DFT results

regular O atom near the interface of an amorphous Al2O3 film on a bixbyite In2O3(001) surface, 1.9 Å into the amorphous Al2O3 from interface 2, total charge +1, reaction: O-H → H on another O, sought towards the channel's middle by r2SCAN + transition-state theory with a kT/h prefactor (remark: one path at one site in one model; not checked against measurements) → log10 of the reverse-reaction rate per second with zero-point vibrational energy correction, 125 °C 4.9, log10 of the reverse-reaction rate per second with zero-point vibrational energy correction, 400 °C 8.4